PBE0-D3(BJ)//ωB97X-D3(BJ) gives gaseous Mo(C2H4)(CO)2⁻ (doublet, anion of: dicarbonyl(ethylene)molybdenum) an electronic energy of the quartet relative to the doublet of 0.27 eV.